DFT results

Compound; Space group; Method; Formation energy [eV per atom]
trigonal Ta2TiLiN4; P-3m1, no. 164; DFT (r2SCAN); -1.36
orthorhombic TaSeBr; Pmn2_1, no. 31; vdW-DF-cx; -0.83